When Pt3Sn on Ir/Re(0001) at 250 °C and +1% strain is calculated with VASP (RPBE), the lowest exchange energy with the second layer is 1.00 eV, the CO adsorption energy is -0.769 eV and the C-O stretch of atop CO is 2068 cm⁻¹. When Pd3Zn/Pd(111), 60 °C, 100 Pa is calculated with RPBE, the lowest exchange energy with the second layer is -0.14 eV, the barrier of O + H is 1.08 eV and the barrier of OH + H is 0.85 eV.